hydrogen interstitial (H_i) in the vicinity of the monolayer MoS2/a-HfO2 interface, 4.3 Å deep in the a-HfO2 layer measured from interface 1, with bonds to 1 Hf and 1 O when charged +1, and to 2 Hf when charged -1 by HISS (remark: one site in one model; one charge is only metastable; its depth differs with its charge; the same calculation in HSE06 missed its lab check) → transition level above valence band of monolayer MoS2 (+1/-1) 2.96 eV